Calculated properties

Compound & System & Method & Remark & Result \\
\hline
sublimation In2(C6H12NO)2(Me)4(s) → In2(C6H12NO)2(Me)4(g) (C6H12NO has SMILES CC([O-])=NC(C)(C)C) & molecular crystal, space group P-1, hypothetical packing copied from the Al analogue & r2SCAN-D4//rev-vdW-DF2 & the same calculation in rev-vdW-DF2 missed its lab check on differences between like compounds & vibrationless sublimation energy Δ_subE at 0 K 111.3 kJ mol⁻¹; molar enthalpy of sublimation at T = 298 K 104.3 kJ mol⁻¹; D4 contribution to ΔE_sub (static) 79.2 kJ mol⁻¹ \\
solid Al(C7H9N)Cl3 (C7H9N has SMILES Cc1cncc(C)c1) & molecular crystal, space group P1̄, Z = 2 in the primitive cell, hypothetical structure based on the Ga analogue & r2SCAN-D4//rev-vdW-DF2 & the same calculation in rev-vdW-DF2 missed its lab check on differences between like compounds & vibrationless sublimation energy Δ_subE at 0 K 115.6 kJ mol⁻¹; molar enthalpy of sublimation at T = 298 K 109.0 kJ mol⁻¹; D4 contribution to ΔE_sub (static) 53.0 kJ mol⁻¹ \\
solid Al2Cu2(OtBu)8 & molecular crystal, space group P1̄, Z = 1 in the primitive cell & PBE0-D4//rev-vdW-DF2 & the same calculation in rev-vdW-DF2 missed its lab check on differences between like compounds; the crystal's bond lengths may be wrong, to judge by measurements & vibrationless sublimation energy Δ_subE at 0 K 139.3 kJ mol⁻¹; subl. enthalpy (298 K, ΔE_static − 2RT approximation) 134.3 kJ mol⁻¹; D4 contribution to ΔE_sub (static) 176.8 kJ mol⁻¹ \\
the sublimation In2(C5H9O2)2(Et)4(s) → In2(C5H9O2)2(Et)4(g) (C5H9O2 has SMILES [O-]CC1CCCO1) & molecular crystal, space group P21/c, 4 formula units per primitive cell, hypothetical packing copied from the Al analogue & r2SCAN-D4//rev-vdW-DF2 & the same calculation in rev-vdW-DF2 missed its lab check on differences between like compounds & vibrationless sublimation energy Δ_subE at 0 K 118.0 kJ mol⁻¹; subl. enthalpy (298 K, ΔE_static − 2RT approximation) 113.1 kJ mol⁻¹; D4 contribution to ΔE_sub (static) 80.5 kJ mol⁻¹ \\
sublimation 1/2 Ga2(NHtBu)2Cl4(s) → GaC4Cl2H10N(g) & molecular crystal, SG P21/c, 2 f.u./primitive cell & rev-vdW-DF2 & this method missed its lab check on differences between like compounds; this functional's sublimation energies depend on the pseudopotentials & vibrationless sublimation energy Δ_subE at 0 K 176.3 kJ mol⁻¹; molar enthalpy of sublimation at T = 298 K 169.5 kJ mol⁻¹ \\
solid W(C6H5O)6 (C6H5O has SMILES [O-]c1ccccc1) & molecular crystal, space group P21/c, 4 formula units per primitive cell & rev-vdW-DF2 & this method missed its lab check on differences between like compounds; this functional's sublimation energies depend on the pseudopotentials & vibrationless sublimation energy Δ_subE at 0 K 205.4 kJ mol⁻¹; subl. enthalpy (298 K, ΔE_static − 2RT approximation) 200.5 kJ mol⁻¹; rigid-molecule static sublimation energy (in-crystal molecular geometry) 226.1 kJ mol⁻¹; energy change on relaxing an isolated molecule from its crystal geometry -20.6 kJ mol⁻¹ \\
sublimation Al2(C7H16NO2)2(Me)4(s) → Al2(C7H16NO2)2(Me)4(g) (C7H16NO2 has SMILES COCCNCC(C)(C)[O-]) & molecular crystal, SG P1̄, 2 f.u./primitive cell & rev-vdW-DF2 & this method missed its lab check on differences between like compounds; this functional's sublimation energies depend on the pseudopotentials & vibrationless sublimation energy Δ_subE at 0 K 153.0 kJ mol⁻¹; subl. enthalpy (298 K, ΔE_static − 2RT approximation) 148.1 kJ mol⁻¹; rigid-molecule static sublimation energy (in-crystal molecular geometry) 159.4 kJ mol⁻¹; energy change on relaxing an isolated molecule from its crystal geometry -6.3 kJ mol⁻¹ \\
GeBr₄ in the solid state & molecular crystal, SG P21/c, 4 f.u./primitive cell & r2SCAN+rVV10//rev-vdW-DF2 & the same calculation in rev-vdW-DF2 missed its lab check on differences between like compounds & vibrationless sublimation energy Δ_subE at 0 K 61.7 kJ mol⁻¹; molar enthalpy of sublimation at T = 298 K 56.7 kJ mol⁻¹ \\
MoF₆ in the solid state & molecular solid, space group: Pnma, formula units per primitive cell: 4 & r2SCAN-D4//rev-vdW-DF2 & the same calculation in rev-vdW-DF2 missed its lab check on differences between like compounds; the volume may be wrong, to judge by measurements & vibrationless sublimation energy Δ_subE at 0 K 42.6 kJ mol⁻¹; molar enthalpy of sublimation at T = 298 K 37.6 kJ mol⁻¹; D4 contribution to ΔE_sub (static) 20.7 kJ mol⁻¹ \\
solid Co(C10H20N3S2)3 (C10H20N3S2 has SMILES CCN(CC)C(=S)N=C([S-])N(CC)CC) & molecular crystal, SG P21/c, 4 f.u./primitive cell & r2SCAN+rVV10//rev-vdW-DF2 & the same calculation in rev-vdW-DF2 missed its lab check on differences between like compounds & vibrationless sublimation energy Δ_subE at 0 K 271.2 kJ mol⁻¹; subl. enthalpy (298 K, ΔE_static − 2RT approximation) 266.3 kJ mol⁻¹ \\
solid Os(C6H8)(C6H6) (C6H8 has SMILES C1=CCCC=C1) & molecular crystal, space group P212121, 4 formula units per primitive cell, hypothetical packing copied from the Ru analogue & r2SCAN-D4//rev-vdW-DF2 & the same calculation in rev-vdW-DF2 missed its lab check on differences between like compounds & vibrationless sublimation energy Δ_subE at 0 K 93.9 kJ mol⁻¹; subl. enthalpy (298 K, ΔE_static − 2RT approximation) 88.9 kJ mol⁻¹; D4 contribution to ΔE_sub (static) 60.3 kJ mol⁻¹ \\
solid Ce(C5HMe4)3 (C5HMe4 has SMILES Cc1c(C)c(C)[cH-]c1C) & molecular crystal, SG R3̄, 2 f.u./primitive cell & r2SCAN-D4//rev-vdW-DF2 & the same calculation in rev-vdW-DF2 missed its lab check on differences between like compounds & vibrationless sublimation energy Δ_subE at 0 K 135.7 kJ mol⁻¹; molar enthalpy of sublimation at T = 298 K 131.6 kJ mol⁻¹; D4 contribution to ΔE_sub (static) 91.7 kJ mol⁻¹ \\
solid Zr(C8H13O3)2(OiPr)2 (C8H13O3 has SMILES CC([O-])=CC(=O)OC(C)(C)C) & C2/c molecular crystal, primitive cell of 2 formula units, disorder represented by an ordered model & PBE0-D4//rev-vdW-DF2 & the same calculation in rev-vdW-DF2 missed its lab check on differences between like compounds & vibrationless sublimation energy Δ_subE at 0 K 122.1 kJ mol⁻¹; subl. enthalpy (298 K, ΔE_static − 2RT approximation) 117.1 kJ mol⁻¹; D4 contribution to ΔE_sub (static) 139.0 kJ mol⁻¹ \\
sublimation Al2(C4H7O3)2(Me)4(s) → Al2(C4H7O3)2(Me)4(g) (C4H7O3 has SMILES COC(=O)C(C)[O-]) & molecular crystal, space group P21/c, Z = 2 in the primitive cell, hypothetical structure based on the Ga analogue & rev-vdW-DF2 & this method missed its lab check on differences between like compounds; this functional's sublimation energies depend on the pseudopotentials & vibrationless sublimation energy Δ_subE at 0 K 148.5 kJ mol⁻¹; molar enthalpy of sublimation at T = 298 K 141.6 kJ mol⁻¹; rigid-molecule static sublimation energy (in-crystal molecular geometry) 154.3 kJ mol⁻¹; energy change on relaxing an isolated molecule from its crystal geometry -5.8 kJ mol⁻¹ \\
solid Zr(C8H14NO2)2(OtBu)2 (C8H14NO2 has SMILES CC1(C)COC(C(C)(C)[O-])=N1) & P21/c molecular crystal, primitive cell of 4 formula units, disorder represented by an ordered model & r2SCAN+rVV10//rev-vdW-DF2 & the same calculation in rev-vdW-DF2 missed its lab check on differences between like compounds & vibrationless sublimation energy Δ_subE at 0 K 142.1 kJ mol⁻¹; subl. enthalpy (298 K, ΔE_static − 2RT approximation) 137.1 kJ mol⁻¹ \\
solid Ti(C14H24N)(C7H7) (C14H24N has SMILES Cc1c(C(C)(C)C)[n-]c(C(C)(C)C)c1C, C7H7 has SMILES C1=CC=C[CH-]C=C1) & molecular crystal, space group P212121, 4 formula units per primitive cell, hypothetical packing copied from the Zr analogue & r2SCAN-D4//rev-vdW-DF2 & the same calculation in rev-vdW-DF2 missed its lab check on differences between like compounds & vibrationless sublimation energy Δ_subE at 0 K 107.7 kJ mol⁻¹; subl. enthalpy (298 K, ΔE_static − 2RT approximation) 102.7 kJ mol⁻¹; D4 contribution to ΔE_sub (static) 75.4 kJ mol⁻¹ \\
sublimation 1/2 Zn2(C6H14NO)2(Et)2(s) → ZnC8H19NO(g) (C6H14NO has SMILES CC([O-])CCN(C)C) & molecular crystal, SG P1̄, 2 f.u./primitive cell & r2SCAN+rVV10//rev-vdW-DF2 & the same calculation in rev-vdW-DF2 missed its lab check on differences between like compounds; the volume may be wrong, to judge by measurements & vibrationless sublimation energy Δ_subE at 0 K 165.5 kJ mol⁻¹; molar enthalpy of sublimation at T = 298 K 161.3 kJ mol⁻¹ \\
solid Al(C2H6Te)Br3 (C2H6Te has SMILES C[Te]C) & molecular crystal, space group Pbcm, 4 formula units per primitive cell & r2SCAN+rVV10//rev-vdW-DF2 & the same calculation in rev-vdW-DF2 missed its lab check on differences between like compounds & vibrationless sublimation energy Δ_subE at 0 K 108.2 kJ mol⁻¹; molar enthalpy of sublimation at T = 298 K 103.1 kJ mol⁻¹ \\
solid Ti(C10H11)Cl3 (C10H11 has SMILES c1cc2c([cH-]1)C1CCC2C1) & molecular crystal, space group Pca21, 4 formula units per primitive cell & PBE0-D4//rev-vdW-DF2 & the same calculation in rev-vdW-DF2 missed its lab check on differences between like compounds & vibrationless sublimation energy Δ_subE at 0 K 98.6 kJ mol⁻¹; subl. enthalpy (298 K, ΔE_static − 2RT approximation) 93.6 kJ mol⁻¹; D4 contribution to ΔE_sub (static) 96.2 kJ mol⁻¹ \\
Zr(NO₃)₄ in the solid state & molecular crystal, space group P21/c, Z = 4 in the primitive cell, hypothetical structure based on the Ti analogue & r2SCAN+rVV10//rev-vdW-DF2 & the same calculation in rev-vdW-DF2 missed its lab check on differences between like compounds & vibrationless sublimation energy Δ_subE at 0 K 102.7 kJ mol⁻¹; molar enthalpy of sublimation at T = 298 K 97.3 kJ mol⁻¹ \\
solid Al(PEt3)Cl3 & molecular crystal, space group P21/c, Z = 4 in the primitive cell, hypothetical structure based on the Ga analogue & r2SCAN-D4//rev-vdW-DF2 & the same calculation in rev-vdW-DF2 missed its lab check on differences between like compounds & vibrationless sublimation energy Δ_subE at 0 K 102.6 kJ mol⁻¹; subl. enthalpy (298 K, ΔE_static − 2RT approximation) 97.6 kJ mol⁻¹; D4 contribution to ΔE_sub (static) 49.8 kJ mol⁻¹ \\
solid Pd(C9H5F5NO)2 (C9H5F5NO has SMILES [O-]C(=Cc1ccccn1)C(F)(F)C(F)(F)F) & molecular crystal, SG P21/c, 2 f.u./primitive cell & PBE0-D4//rev-vdW-DF2 & the same calculation in rev-vdW-DF2 missed its lab check on differences between like compounds & vibrationless sublimation energy Δ_subE at 0 K 148.3 kJ mol⁻¹; subl. enthalpy (298 K, ΔE_static − 2RT approximation) 143.4 kJ mol⁻¹; D4 contribution to ΔE_sub (static) 169.2 kJ mol⁻¹ \\
ZnCl₂ sublimation & layered crystal, P42/nmc, 2 formula units in the primitive cell & r2SCAN+rVV10//rev-vdW-DF2 & the same calculation in rev-vdW-DF2 missed its lab check on differences between like compounds & vibrationless sublimation energy Δ_subE at 0 K 157.3 kJ mol⁻¹; molar enthalpy of sublimation at T = 298 K 153.8 kJ mol⁻¹ \\
Zr(C₅H₅)₂Cl₂ in the solid state & molecular crystal, SG P1̄, 4 f.u./primitive cell & r2SCAN-D4//rev-vdW-DF2 & the same calculation in rev-vdW-DF2 missed its lab check on differences between like compounds & vibrationless sublimation energy Δ_subE at 0 K 98.5 kJ mol⁻¹; molar enthalpy of sublimation at T = 298 K 93.2 kJ mol⁻¹; D4 contribution to ΔE_sub (static) 50.5 kJ mol⁻¹ \\
solid W(C7H7O2)(allyl)(CO)2 (C7H7O2 has SMILES COC([O-])=C1C=CC=C1) & molecular crystal, space group C2/c, Z = 4 in the primitive cell, hypothetical structure based on the Mo analogue & r2SCAN-D4//rev-vdW-DF2 & the same calculation in rev-vdW-DF2 missed its lab check on differences between like compounds & vibrationless sublimation energy Δ_subE at 0 K 116.4 kJ mol⁻¹; subl. enthalpy (298 K, ΔE_static − 2RT approximation) 111.4 kJ mol⁻¹; D4 contribution to ΔE_sub (static) 60.2 kJ mol⁻¹ \\
solid Ti(C5H5)2(OMe)Cl & molecular crystal, space group Pbca, 8 formula units per primitive cell & rev-vdW-DF2 & this method missed its lab check on differences between like compounds; this functional's sublimation energies depend on the pseudopotentials & vibrationless sublimation energy Δ_subE at 0 K 115.4 kJ mol⁻¹; subl. enthalpy (298 K, ΔE_static − 2RT approximation) 110.5 kJ mol⁻¹; rigid-molecule static sublimation energy (in-crystal molecular geometry) 121.6 kJ mol⁻¹; energy change on relaxing an isolated molecule from its crystal geometry -6.2 kJ mol⁻¹ \\
sublimation Al2(C12H27O4Si)2(Me)4(s) → Al2(C12H27O4Si)2(Me)4(g) (C12H27O4Si has SMILES CC(C)(C)O[Si]([O-])(OC(C)(C)C)OC(C)(C)C) & molecular crystal, space group Pnn2, 2 formula units per primitive cell & rev-vdW-DF2 & this method missed its lab check on differences between like compounds; this functional's sublimation energies depend on the pseudopotentials & vibrationless sublimation energy Δ_subE at 0 K 163.8 kJ mol⁻¹; subl. enthalpy (298 K, ΔE_static − 2RT approximation) 158.9 kJ mol⁻¹; rigid-molecule static sublimation energy (in-crystal molecular geometry) 171.7 kJ mol⁻¹; energy change on relaxing an isolated molecule from its crystal geometry -7.9 kJ mol⁻¹ \\
solid Ti(C9H18N2O)2 (C9H18N2O has SMILES CC1(C)C[N-]CCOCC[N-]C1) & molecular crystal, space group P21/c, Z = 4 in the primitive cell, hypothetical structure based on the Zr analogue & r2SCAN+rVV10//rev-vdW-DF2 & the same calculation in rev-vdW-DF2 missed its lab check on differences between like compounds & vibrationless sublimation energy Δ_subE at 0 K 145.6 kJ mol⁻¹; subl. enthalpy (298 K, ΔE_static − 2RT approximation) 140.6 kJ mol⁻¹ \\
solid Ga(acac)(Me)2 & molecular crystal, space group P1̄, Z = 2 in the primitive cell, hypothetical structure based on the In analogue & r2SCAN+rVV10//rev-vdW-DF2 & the same calculation in rev-vdW-DF2 missed its lab check on differences between like compounds & vibrationless sublimation energy Δ_subE at 0 K 85.3 kJ mol⁻¹; molar enthalpy of sublimation at T = 298 K 79.5 kJ mol⁻¹ \\
solid Hf(C8H13O3)4 (C8H13O3 has SMILES CC([O-])=CC(=O)OC(C)(C)C) & molecular crystal, space group I41/a, Z = 2 in the primitive cell, hypothetical structure based on the Zr analogue & r2SCAN+rVV10//rev-vdW-DF2 & the same calculation in rev-vdW-DF2 missed its lab check on differences between like compounds & vibrationless sublimation energy Δ_subE at 0 K 207.1 kJ mol⁻¹; molar enthalpy of sublimation at T = 298 K 202.8 kJ mol⁻¹ \\
sublimation 1/2 Ru2(C5H4Me)2(CO)4(s) → RuC8H7O2(g) & molecular crystal, SG P21/c, 2 f.u./primitive cell & r2SCAN-D4//rev-vdW-DF2 & the same calculation in rev-vdW-DF2 missed its lab check on differences between like compounds & vibrationless sublimation energy Δ_subE at 0 K 183.5 kJ mol⁻¹; subl. enthalpy (298 K, ΔE_static − 2RT approximation) 178.5 kJ mol⁻¹ \\
solid C12H28O4Si (SMILES CC(C)O[Si](OC(C)C)(OC(C)C)OC(C)C) & molecular crystal, space group I41/a, 2 formula units per primitive cell & r2SCAN-D4//rev-vdW-DF2 & the same calculation in rev-vdW-DF2 missed its lab check on differences between like compounds & vibrationless sublimation energy Δ_subE at 0 K 95.6 kJ mol⁻¹; molar enthalpy of sublimation at T = 298 K 91.1 kJ mol⁻¹; D4 contribution to ΔE_sub (static) 64.7 kJ mol⁻¹ \\